1. GeSiO4 [P21]: B3LYP calculated direct gap Eg,dir 6.079 eV
2. ordered In₀.₅Al₀.₅As [P3m1], +3.6% [0001] uniaxial strain: HSE06@PBE calculated direct gap Eg,dir 0.784 eV
3. Ba₂S₃ [I4₁md], +4.5% [001] uniaxial strain: HSE06@PBE calculated direct gap Eg,dir 2.587 eV
4. orthorhombic perovskite GaYO₃: HSE06@PBE calculated direct gap Eg,dir 5.615 eV